First-principles data

## AgS2 (Fmmm), Cu substituting for Ag, 1 in 10
r2SCAN+D3(BJ) results
density of states within about 0.4 eV of the Fermi level: 0.146 states/eV per atom

## monoclinic Pb$_{2}$Cd$_{2}$RbCs$_{3}$ (Pm, monoclinic)
PBEsol results
remark: doubtful: the gap is so narrow that the bands may be inverted
hole mass (harmonic mean over directions): 0.870 m_e

## AuAg6Zn2, (110) film, about 11 Å thick (on the ordered crystal's own axes), with Pd for the outermost Ag
r²SCAN results
density of states within about 0.2 eV of the Fermi level: 0.268 states/eV per atom

## tetragonal Au$_{6}$PdMg(100) slab (I4/mmm, tetragonal), t$_{film}$ = 6.0 Å
r²SCAN results
surface energy: 1.2 J/m²